Crystal	Space group	System	Theory	Remark	Result
GeSb2SeTe3	-	sheet	DFT-HSE06	doubtful	ionization energy 5.11 eV
HfSn₃O₈	Pmmm	neutral vacant Sn site (Vac_Sn) (site 3 of 3), 24 atoms per supercell	HSEsol	-	calculated widest gap near the Fermi level 1.700 eV; calculated gap between filled and empty levels 0.000 eV; net spin moment of the cell 3.999 μB; largest spin moment on one atom 0.544 μB